Calculations on an O atom (bonded to 1 Ga and 3 Zn; 2.73 Å from the defect) at an O vacancy holding two H (charge 0; as two H on metals; the missing O was bonded to 1 In, 1 Ga and 1 Zn; nearest metals Zn at 2.6 Å, In at 2.6 Å, Ga at 2.7 Å, Zn at 2.9 Å and Zn at 3.2 Å) in a-InGaZnO4 (low density, 5.53 g/cc) with HSE06 on r2SCAN geometries (remark: such values missed their lab check; a learned potential made the glass) yield an oxygen-17 quadrupolar coupling C_Q of -2.03 MHz. With transition-state theory on r2SCAN+rVV10, we obtain for a homoepitaxial Mo adatom at a close-packed step of Mo(110), Ag solute atoms sitting in every other site of the step edge (remark: this method missed its lab check on barriers; the adatom is metastable, as it's lower once it enters or rearranges the surface; the slab's magnetism may be an artefact; the added element's arrangement is assumed) a hopping rate per path along the step edge, at its foot, at 25 °C of 0.022 s⁻¹, a hopping rate per path along the step edge, at its foot, at 100 °C of 14 s⁻¹, a hopping rate per path along the step edge, at its foot, at 250 °C of 22000 s⁻¹ and a hopping rate per path along the step edge, at its foot, at 400 °C of 1.3e+06 s⁻¹. Calculations on the reaction MoCl5 → MoCl4* + Cl* at a full inhibitor layer of (dimethylamino)trimethylsilane (bound by SiMe3(NMe2) → SiC5H14N* + ½ H2; 0.9 per nm²) on pristine NiSi(010) in the Pnma setting, where b is the smallest lattice parameter (surface cell area 1.13 nm²) with r2SCAN+rVV10 (remark: an unconfirmed saddle; the slab has a lower form) yield a Bader charge on the reacting Si atom in the transition state of 0.53 e, a Bader charge on the reacting Mo atom in the transition state of 1.35 e and a Bader charge on the reacting Cl atom in the transition state of -0.58 e. With rev-vdW-DF2, we obtain for the reaction CH* → C* + H* on Ni(111) a C-H bond length in the transition state (breaking bond) of 1.73 angstrom, a ν_imag of the transition state (magnitude, slab frozen) of 822 cm⁻¹, a net atomic Bader charges summed over the adsorbate in the transition state of -0.49 e and a ΔZPE‡ (forward) of -0.13 eV.